First-principles data

With DFT-r2SCAN, we obtain for VInGa₃ [R-3m, #166] a net spin moment of 0.17 μB per atom. With DFT-r2SCAN, we obtain for Mo2CrPdN [P4/mmm] (remark: doubtful) a net spin moment of 0.25 μB per atom. With DFT-HSE06, we obtain for SrFeOsO6 [P312] (remark: doubtful) a net spin moment of 0.00 μB per atom. Calculations on Mn₂FePdNi₂ [P4mm, #99] with r2SCAN+rVV10 yield a net spin moment of 2.14 μB per atom. With MVS, we obtain for VFe₄AlSi₂(11-20) [R-3m, #166] (slab thickness = 3.9 Å) (remark: doubtful) a net spin moment of 1.03 μB per atom. Calculations on a film, in (001) orientation, of RuIr₃Co (thickness t ≈ 10 Å (ordered-cell indices), Rh substitution at the outermost Ir sites) with DFT-r2SCAN (remark: doubtful) yield a net spin moment of 0.27 μB per atom. Calculations on a film, in (001) orientation, of AgNiO₂ (thickness t ≈ 7 Å (ordered-cell indices), Cu substitution at the outermost Ag sites) with DFT-HSE06 yield a net spin moment of 0.25 μB per atom. Calculations on Mn₃FeCoPd₂Ni [C2/m, #12] with DFT-HSE06 yield a net spin moment of 2.41 μB per atom. With DFT-r2SCAN, we obtain for Fe₇Co₂(0001) [P-3m1, #164] (slab thickness = 14.6 Å) a net spin moment of 2.53 μB per atom. Calculations on CrRh₃ [I4/mmm, #139] with TASK yield a net spin moment of 0.54 μB per atom. Calculations on a film, in (111) orientation, of DyAl₃ (thickness ≈ 7 Å, La substituted for the outermost Dy) with DFT-PBEsol (remark: doubtful) yield a net spin moment of 0.41 μB per atom. With WC, we obtain for SrLaVO4 [Cmcm] a net spin moment of 0.28 μB per atom.